DFT results

1. Sc3Ag2Zn2 in No. 107, (107) surface plane: r2SCAN surface energy per unit area 1.36 J/m2